compound	case	method	remark	result
amorphous InGaZnO₄ with a low mass density of 4.75 g cm⁻³	metal atom (of those within 4 Å) whose 1s level changes most at an O vacancy (charge +2)	HSE06 on r²SCAN geometries	such values missed their lab check, which had only other elements; a learned potential made the glass; some sites aren't minima in HSE06; some sites include a lasting rearrangement of the glass	average absolute ¹¹⁵In quadrupole coupling constant C_Q over 13 sites occupied by In 360 MHz; min abs(C_Q) for ¹¹⁵In over 13 sites where that atom is In 186 MHz; unsigned quadrupolar coupling C_Q of the ¹¹⁵In nucleus, greatest value among 13 sites where the species is In 646 MHz; 1σ spread in the magnitude of C_Q(¹¹⁵In) across 13 In sites 127 MHz; mean absolute nuclear quadrupole coupling constant C_Q of indium-115 across the 10 sites with 4 bonded oxygen neighbours 401 MHz; mean absolute nuclear quadrupole coupling constant C_Q of indium-115 across the 3 sites with 5 bonded oxygen neighbours 222 MHz
amorphous In-Ga-Zn-O (In:Ga:Zn = 4:2:3)	metal atom (of those within 4 Å) whose 1s level changes most at an O vacancy (charge +2)	LAK on r²SCAN geometries	such values missed their lab check, which had only other elements; a learned potential made the glass; some sites include a lasting rearrangement of the glass	average absolute ¹¹⁵In quadrupole coupling constant C_Q over 8 sites occupied by In 250 MHz; min abs(C_Q) for ¹¹⁵In over 8 sites where that atom is In 164 MHz; unsigned quadrupolar coupling C_Q of the ¹¹⁵In nucleus, greatest value among 8 sites where the species is In 358 MHz; 1σ spread in the magnitude of C_Q(¹¹⁵In) across 8 In sites 64 MHz; mean absolute nuclear quadrupole coupling constant C_Q of indium-115 across the 3 sites with 4 bonded oxygen neighbours 226 MHz; mean absolute nuclear quadrupole coupling constant C_Q of indium-115 across the 5 sites with 5 bonded oxygen neighbours 263 MHz
amorphous In-Ga-Zn-O (In:Ga:Zn = 3:1:2)	metal with a share of the trapped electrons at an O vacancy (charge 0)	HSE06 on r²SCAN geometries	such values missed their lab check, which had only other elements; a learned potential made the glass; some sites may ionize in a larger cell; some sites include a lasting rearrangement of the glass	average absolute ¹¹⁵In quadrupole coupling constant C_Q over 21 sites occupied by In 255 MHz; min abs(C_Q) for ¹¹⁵In over 21 sites where that atom is In 104 MHz; unsigned quadrupolar coupling C_Q of the ¹¹⁵In nucleus, greatest value among 21 sites where the species is In 593 MHz; 1σ spread in the magnitude of C_Q(¹¹⁵In) across 21 In sites 124 MHz; mean absolute nuclear quadrupole coupling constant C_Q of indium-115 across the 5 sites with 3 bonded oxygen neighbours 353 MHz; mean absolute nuclear quadrupole coupling constant C_Q of indium-115 across the 9 sites with 4 bonded oxygen neighbours 274 MHz
amorphous In-Ga-Zn-O (In:Ga:Zn = 3:1:1)	nearest metal to an H on metal at interstitial H (charge -1)	LAK on r²SCAN geometries	such values missed their lab check, which had only other elements; a learned potential made the glass; most sites include a lasting rearrangement of the glass; most sites probably have a lower form	average absolute ¹¹⁵In quadrupole coupling constant C_Q over 10 sites occupied by In 285 MHz; min abs(C_Q) for ¹¹⁵In over 10 sites where that atom is In 165 MHz; unsigned quadrupolar coupling C_Q of the ¹¹⁵In nucleus, greatest value among 10 sites where the species is In 428 MHz; 1σ spread in the magnitude of C_Q(¹¹⁵In) across 10 In sites 80 MHz; size of the quadrupole coupling C_Q of ¹¹⁵In (mean over the 3 sites where it's bonded to 4 O and 1 H) 301 MHz; size of the quadrupole coupling C_Q of ¹¹⁵In (mean over the 7 sites where it's bonded to 5 O and 1 H) 278 MHz
amorphous In-Ga-Zn-O (In:Ga:Zn = 1:2:1)	metal atom (of those within 4 Å) whose 1s level changes most at interstitial H (charge +1)	HSE06 on r²SCAN geometries	such values missed their lab check, which had only other elements; a learned potential made the glass; some sites include a lasting rearrangement of the glass	average absolute ¹¹⁵In quadrupole coupling constant C_Q over 5 sites occupied by In 275 MHz; min abs(C_Q) for ¹¹⁵In over 5 sites where that atom is In 154 MHz; unsigned quadrupolar coupling C_Q of the ¹¹⁵In nucleus, greatest value among 5 sites where the species is In 424 MHz; 1σ spread in the magnitude of C_Q(¹¹⁵In) across 5 In sites 110 MHz